Task: estimate the r2SCAN+rVV10 result for the reaction SiH3CH3(g) → SiH3* + CH3* (dissociative adsorption) at the two atoms of one dimer (bare Ge and bare Ge) on otherwise chlorine-terminated Ge(001) 2x1 surface (2.56 nm² supercell).
Answer: length of the newly formed Si-Ge bond in the product 2.39 Å and length of the newly formed C-Ge bond in the product 1.96 Å